CrGa₅Ti₂ (P4/mmm, No. 123) by r²SCAN → magnetic moment 0.00 μ_B/atom
NiPd (P6̄m2, No. 187) by r²SCAN → magnetic moment 0.58 μ_B/atom
CdCuO₂ (Pmma, No. 51) by r²SCAN+U → magnetic moment 0.00 μ_B/atom
Bi₂IrO₇ (P1̄, No. 2) by r²SCAN+rVV10 → magnetic moment 0.00 μ_B/atom